In2GaTe2Se (C2), Cl substitutional on Se, 1 in 5 / DFT-HSE06 / substitutional energy: -0.42 eV
Hf-Pt-Al compound HfPt5Al (P4/mmm) / DFT-HSE06 / D(E) averaged from about 0.4 eV below to about 0.4 eV above E_F: 0.238 states/eV per atom